Simulation summary

GGA-PBEsol gives η′-Cu6Sn5 (+2% (001) biaxial strain, out-of-plane dimension fixed) a ⟨dNN⟩ of 2.614 Å, a shortest center-to-vertex distance in the Sn coordination polyhedron of 2.650 Å and a d_max from Sn to its first coordination shell of 2.861 Å.
RPBE gives InGaN2 (P3m1) (remark: doubtful: it includes the strain energy of another functional's geometry) an E_form of 0.03 eV per atom.